DFT results

| Compound | Space group | Case | Theory | Remark | Result |
|---|---|---|---|---|---|
| selenium | Pm-3m | - | r²SCAN+D3(BJ) | - | near-Fermi-level density of states (DOS, window half-width ≈ 0.2 eV) 0.466 states/eV per atom; average electron speed at the Fermi level 16.56 10⁵ m/s; relative energy vs. the P3221 polymorph 218.6 meV/atom |
| Au3CuSn4 | C2/m | biaxial ε∥ = -3%, (001) plane | PBE | - | near-Fermi-level density of states (DOS, window half-width ≈ 0.2 eV) 0.348 states/eV per atom; energy relative to the unstrained structure 12.73 meV/atom; average in-plane stress (tensile positive) -3.022 GPa |
| LaRhGe3 | I4mm | biaxial ε∥ = +3%, (110) plane | MS2 | - | near-Fermi-level density of states (DOS, window half-width ≈ 0.2 eV) 0.310 states/eV per atom |
| NbMo3C2N2 | Pm | - | BLYP | - | near-Fermi-level density of states (DOS, window half-width ≈ 0.2 eV) 0.285 states/eV per atom |
| In5Sn | C2/m | biaxial ε∥ = +0.75%, (010) plane | PBEsol | - | near-Fermi-level density of states (DOS, window half-width ≈ 0.2 eV) 0.475 states/eV per atom; energy relative to the unstrained structure 0.475 meV/atom; average in-plane stress (tensile positive) 0.352 GPa |
| CrB-type nickel monoboride | - | -1.5% axial strain in the [001] direction | PBEsol | - | near-Fermi-level density of states (DOS, window half-width ≈ 0.2 eV) 0.280 states/eV per atom; average electron speed at the Fermi level 4.739 10⁵ m/s; energy relative to the unstrained structure 1.559 meV/atom; uniaxial stress σ (positive in tension) -4.233 GPa |
| PbSnNb2O6 | P4/mmm | (100) in-plane biaxial strain of +2.4%, no out-of-plane cell relaxation | LAK | - | near-Fermi-level density of states (DOS, window half-width ≈ 0.2 eV) 0.437 states/eV per atom |
| Cr2NBr | P3m1 | - | PBE | doubtful | near-Fermi-level density of states (DOS, window half-width ≈ 0.2 eV) 0.991 states/eV per atom; average electron speed at the Fermi level 1.484 10⁵ m/s; DOS spin polarization near EF 60.28 %; largest single-site spin moment (m_max) 2.034 Bohr magnetons |
| rhombohedral antimony | R-3m | (11-20) in-plane biaxial strain of +2.25%, no out-of-plane cell relaxation | r²SCAN+D4 | doubtful: the k-mesh, or the interpolation on it, may be too coarse | near-Fermi-level density of states (DOS, window half-width ≈ 0.2 eV) 0.058 states/eV per atom |
| TiTa | Cmmm | on the lattice of HfTa | RPBE | - | near-Fermi-level density of states (DOS, window half-width ≈ 0.2 eV) 1.972 states/eV per atom; average electron speed at the Fermi level 3.193 10⁵ m/s |
| Sr2ZrRuO6 | I4/m | biaxial ε∥ = +3.6%, (001) plane | WC | - | near-Fermi-level density of states (DOS, window half-width ≈ 0.2 eV) 0.272 states/eV per atom; DOS spin polarization near EF -92.76 %; largest single-site spin moment (m_max) 1.327 Bohr magnetons |
| ZrSeTe | P-6m2 | - | PBE | - | near-Fermi-level density of states (DOS, window half-width ≈ 0.2 eV) 0.419 states/eV per atom |
| CsCl-type ruthenium monosilicide | - | -1.5% axial strain in the [001] direction | RPBE | doubtful | near-Fermi-level density of states (DOS, window half-width ≈ 0.2 eV) 0.138 states/eV per atom |
| CuZnSe2 | R3m | +2% biaxial strain in the (0001) plane | PBE | - | near-Fermi-level density of states (DOS, window half-width ≈ 0.2 eV) 0.563 states/eV per atom; average electron speed at the Fermi level 4.047 10⁵ m/s; energy relative to the unstrained structure 5.737 meV/atom; average in-plane stress (tensile positive) 2.082 GPa |
| Sn2Mg3As2O2 | I4/mmm | - | r2SCAN | - | near-Fermi-level density of states (DOS, window half-width ≈ 0.2 eV) 0.031 states/eV per atom |
| PtTe | R-3m | - | PBE+D3(BJ) | - | near-Fermi-level density of states (DOS, window half-width ≈ 0.2 eV) 0.477 states/eV per atom; average electron speed at the Fermi level 8.262 10⁵ m/s |
| cubic perovskite barium ruthenate | - | - | PBEsol | doubtful | near-Fermi-level density of states (DOS, window half-width ≈ 0.2 eV) 0.710 states/eV per atom; largest single-site spin moment (m_max) 0.588 Bohr magnetons |
| WReS3Se | P3m1 | - | PBE | - | near-Fermi-level density of states (DOS, window half-width ≈ 0.2 eV) 0.468 states/eV per atom; DOS spin polarization near EF 17.74 %; largest single-site spin moment (m_max) 0.424 Bohr magnetons |
| NiAs-type PtSn | P63/mmc | - | LDA | - | near-Fermi-level density of states (DOS, window half-width ≈ 0.2 eV) 0.357 states/eV per atom; average electron speed at the Fermi level 9.814 10⁵ m/s |
| CaNbO3 | Pm-3m | under 20 GPa | PBEsol | - | near-Fermi-level density of states (DOS, window half-width ≈ 0.2 eV) 0.209 states/eV per atom |
| FeCoPd | Imm2 | - | PBEsol | - | near-Fermi-level density of states (DOS, window half-width ≈ 0.2 eV) 1.091 states/eV per atom; average electron speed at the Fermi level 2.514 10⁵ m/s; DOS spin polarization near EF -74.25 %; largest single-site spin moment (m_max) 2.751 Bohr magnetons; isotropically averaged Drude plasma energy 5.728 eV; directionally averaged resistivity–mean free path product 8.006 10⁻¹⁶ Ω m² |
| PtPdSi | Amm2 | - | LDA | - | near-Fermi-level density of states (DOS, window half-width ≈ 0.2 eV) 0.213 states/eV per atom |
| α-Sr2VO4 | I4/mmm | +1.5% biaxial strain in the (110) plane, other dimensions held | optB86b-vdW | - | near-Fermi-level density of states (DOS, window half-width ≈ 0.2 eV) 0.338 states/eV per atom; DOS spin polarization near EF 83.18 %; largest single-site spin moment (m_max) 0.761 Bohr magnetons |
| CdNiSe2 | R3m | biaxial ε∥ = +1.6%, (0001) plane | r2SCAN | - | near-Fermi-level density of states (DOS, window half-width ≈ 0.2 eV) 0.480 states/eV per atom; average electron speed at the Fermi level 3.310 10⁵ m/s; DOS spin polarization near EF -32.33 %; largest single-site spin moment (m_max) 1.201 Bohr magnetons |
| TiSnSe4 | P2/m | - | optB88-vdW | - | near-Fermi-level density of states (DOS, window half-width ≈ 0.2 eV) 0.306 states/eV per atom |
| MoTiC2 | P-6m2 | - | PBE | - | near-Fermi-level density of states (DOS, window half-width ≈ 0.2 eV) 0.410 states/eV per atom; average electron speed at the Fermi level 5.602 10⁵ m/s |
| PdAu2In3 | R3m | under 4 GPa | r2SCAN | - | near-Fermi-level density of states (DOS, window half-width ≈ 0.2 eV) 0.363 states/eV per atom |
| W3Ag | P2/m | - | LDA | - | near-Fermi-level density of states (DOS, window half-width ≈ 0.2 eV) 0.727 states/eV per atom |
| LuGa3 | Pm-3m | - | rSCAN | - | near-Fermi-level density of states (DOS, window half-width ≈ 0.2 eV) 0.358 states/eV per atom; average electron speed at the Fermi level 8.280 10⁵ m/s |
| fluorite-type cobalt disilicide | Fm-3m | - | PBE | - | near-Fermi-level density of states (DOS, window half-width ≈ 0.2 eV) 0.339 states/eV per atom; average electron speed at the Fermi level 7.533 10⁵ m/s |
| Ti2CS | P63/mmc | under 2 GPa | WC | - | near-Fermi-level density of states (DOS, window half-width ≈ 0.2 eV) 0.262 states/eV per atom |
| Ag5AuSn2 | Amm2 | - | PBE | - | near-Fermi-level density of states (DOS, window half-width ≈ 0.2 eV) 0.264 states/eV per atom |